Calculated properties

Within rVV10, a 2D sheet of monoclinic tantalum tin sulfide TaSn₂S₆ [C2/m, No. 12] (thickness of 2 layers) is found to have a cleavage energy of 0.38 J m-2.
Within HSE06, the (001) surface of RhSnTe [P21/c] (12.0 Å film) is found to have a theoretical band gap Eg of 0.00 eV.
A (100) film of Y8Ti (about 10 Å thick ({110} on the underlying cubic axes)) was studied in PBEsol, where its vacuum work function equals 3.02 eV.
Within PBEsol, rhombohedral Ti-Ag-Al compound Ti₂AgAl₃ [R3̄m, No. 166] (remark: doubtful) is found to have a maximum site-projected spin moment of 0.063 μB.
monoclinic Ir-Sn-Pb compound Ir₂SnPb₇ [Cm, No. 8] was studied in PET-MAD-S 1.6 (machine-learned potential), where its polycrystalline transverse sound velocity equals 1.292 km s⁻¹ and its Debye characteristic temperature from elastic data equals 144.2 K.
Within LDA, a neutral Sc-on-Sb antisite (site 1 of 2) in Sc4Sb2PS [P2/m] (32-atom cell) is found to have a N(E) within ~0.4 eV of EF of 0.564 states/eV per atom.
monoclinic BaCaSr₂Zn₂Bi₄ [Cm, No. 8] was studied in GW (G0W0 from HSE06), where its theoretical band gap Eg equals 0.29 eV.
Within LDA, a (0 0 1)-oriented surface of orthorhombic ScAsSe [Pnma, No. 62] (9.0 Å thick layer) is found to have an ionization potential of 4.95 eV.
Within PBEsol, Au substituting for Cd in CdSnO3 [Pnma] (1 in 8) is found to have a substitutional energy of 3.71 eV.
A neutral Rh vacancy (14-fold site) in HfRh3Ge2 [P63/mmc] (36-atom cell) was studied in r2SCAN, where its average nearest-neighbor outward relaxation at the defect site equals -0.021 Å and its greatest distance moved by any host atom equals 0.080 Å.
A (0 0 1)-oriented surface of tetragonal calcium palladium phosphide CaPd₄P₂ [P4₂/mnm, No. 136] (9.2 Å thick layer) was studied in HSE06, where its vacuum work function equals 4.21 eV.
Neutral Vac_Ta in triclinic tantalum manganese selenide Ta₂MnSe₄ [P1̄, No. 2] (28 atoms per supercell) was studied in HSE06, where its total spin magnetic moment of the cell equals 0.575 μB and its maximum site-projected spin moment equals 4.366 μB.
A (112̄0)-oriented surface of rhombohedral La-Ag-Zn compound LaAg₂Zn [R3̄m, No. 166] (6.9 Å thick layer) was studied in HSE12+SOC, where its N(E) within ~0.2 eV of EF equals 0.547 states/eV per atom.
YScAs [P4/nmm] was studied in optB86b-vdW, where its N(E) within ~0.2 eV of EF equals 0.795 states/eV per atom.
Within HSE06, the (110) surface of Co2PdAl3 [P4/mmm] (4.0 Å film) is found to have a net magnetic moment μ of 0.58 μB/atom.
Te substituting for Se in ZnAl2Se4 [I41/amd] (1 in 32) was studied in AM05 (remark: doubtful: it includes the strain energy of another functional's geometry), where its substitutional energy equals 0.96 eV.
Within HSE06, TiNbWAl [P4mm] (remark: doubtful: it includes the strain energy of another functional's geometry) is found to have a ΔEf of -0.27 eV per atom.
Within r²SCAN+D3(BJ)-ATM, a neutral Li interstitial in Ca2GeP2 [Cmc21] (30-atom cell) is found to have a theoretical width of the largest electronic gap close to EF of 0.403 eV and a theoretical highest occupied to lowest unoccupied eigenvalue gap of 0.000 eV.
Neutral Vac_I (site 2 of 2) in orthorhombic NbCl₂I₂ [Immm, No. 71] (40-atom cell, μi = μi(pure element)) was studied in HSE06+D3(BJ) (remark: doubtful: it includes the strain energy of another functional's geometry), where its E_form equals 2.66 eV.
TmCo2B2C [I4/mmm] was studied in HISS, where its theoretical band gap Eg equals 0.00 eV.
Neutral Oᵢ in tetragonal V-Ni compound V₈Ni [I4/mmm, No. 139] (supercell of 27 atoms, under vanadium-rich conditions) was studied in r2SCAN, where its E_form equals -3.81 eV.
tetragonal Nb-Mo-Cr compound NbMo₄Cr [P4/mmm, No. 123] was studied in r²SCAN+rVV10, where its N(E) within ~0.2 eV of EF equals 0.612 states/eV per atom.
Within r2SCAN, neutral Vac_As (site 6 of 7) in rhombohedral indium gallium arsenide InGa₆As₇ [R3m, No. 160] (42 atoms per supercell) is found to have an average nearest-neighbor outward relaxation at the defect site of -0.189 Å and a greatest distance moved by any host atom of 0.636 Å.
Within PET-OMAD-S (machine-learned potential), the (010) surface of Nb5Cr [Cmmm] (13.4 Å film) is found to have a specific surface energy of 2.08 J m-2.